DFT results

scalar-relativistic MP2 gives the isolated neutral Xe–Os diatomic system (lowest electronic state found, relative to the separate atoms) (remark: not checked against measurements; lacks spin-orbit coupling, which matters here; less sure, as one determinant describes the pair poorly) an interatomic potential energy U(r) at r = 2.2 Å of 2.381 eV.